{"formula": "AlAs", "sg": "F-43m, no. 216", "case": "coherent twin boundary on (111), a rotation twin, with 10×10²⁰ free holes per cm³", "xc": "HSE06 on r2SCAN geometries", "remark": "not checked against measurements; the cell has little or no gap", "fault energy per unit area [mJ/m²]": 8.5}
{"formula": "Zr", "sg": "P63/mmc, no. 194", "case": "coherent twin boundary on (10-11)", "xc": "r2SCAN", "remark": "not checked against measurements", "fault energy per unit area [mJ/m²]": 109}
{"formula": "Cu", "sg": "Fm-3m, no. 225", "case": "inclusion of four hexagonally stacked layers on (111), both faces together", "xc": "r2SCAN", "remark": "not checked against measurements", "fault energy per unit area [mJ/m²]": 106, "unrelaxed fault energy [mJ/m²]": 106}
{"formula": "AlSb", "sg": "F-43m, no. 216", "case": "extrinsic stacking fault on (111)", "xc": "PBEsol on r2SCAN geometries", "remark": "not checked against measurements", "fault energy per unit area [mJ/m²]": 19.2}